DFT results

crystal  symmetry  theory  result  lab value
NaSH  R3m  r²SCAN+rVV10  theoretical density 1.89 g/cm³; decomposition energy (negative if stable) -94 meV atom⁻¹; cohesive energy per atom 3.00 eV/atom  NaSH (rhombohedral, R-3m): density = 1.79 g/cm³
Te2I  Pbam  r²SCAN+D4  theoretical density 6.10 g/cm³; decomposition energy (negative if stable) 158 meV atom⁻¹; density of states at the Fermi level 0.57 per eV per atom  Te2I (orthorhombic, Pnma): density = 5.88 g/cm³
Cs4RbVO4  I41/a  r²SCAN+rVV10  theoretical density 2.53 g/cm³; decomposition energy (negative if stable) 104 meV atom⁻¹; cohesive energy per atom 3.85 eV/atom; density of states at the Fermi level 0.09 per eV per atom  -
Ag2Hg5Al4Se12  P21  r²SCAN+rVV10  theoretical density 6.23 g/cm³; decomposition energy (negative if stable) 24 meV atom⁻¹; cohesive energy per atom 3.06 eV/atom  -
Pt3C2O2  P-31m  r²SCAN+rVV10  theoretical density 10.01 g/cm³; decomposition energy (negative if stable) 311 meV atom⁻¹; cohesive energy per atom 5.92 eV/atom; density of states at the Fermi level 0.27 per eV per atom  -
NiBi6Br  Cm  r²SCAN+rVV10  theoretical density 9.23 g/cm³; decomposition energy (negative if stable) 40 meV atom⁻¹; cohesive energy per atom 2.81 eV/atom; density of states at the Fermi level 0.27 per eV per atom  -
Ru2PdBe2  I4/mmm  r2SCAN  theoretical density 9.50 g/cm³; cohesive energy per atom 5.20 eV/atom; density of states at the Fermi level 0.57 per eV per atom  -
ordered BaHf0.5Ti0.5O3  Fm-3m  r2SCAN  theoretical density 7.29 g/cm³; decomposition energy (negative if stable) 5 meV atom⁻¹; cohesive energy per atom 6.74 eV/atom  -
Cs9Mo6Re5O40  P1  r2SCAN  theoretical density 4.44 g/cm³; decomposition energy (negative if stable) 25 meV atom⁻¹; cohesive energy per atom 5.30 eV/atom  -
LiCdO  P-3m1  HSE06  theoretical density 5.87 g/cm³  -
MgSc2S4  C2/m  r²SCAN+rVV10  theoretical density 2.86 g/cm³; cohesive energy per atom 5.27 eV/atom  -
Y3MgH8  Pm-3m  r2SCAN  theoretical density 3.74 g/cm³; decomposition energy (negative if stable) 53 meV atom⁻¹; cohesive energy per atom 3.35 eV/atom; density of states at the Fermi level 0.20 per eV per atom  -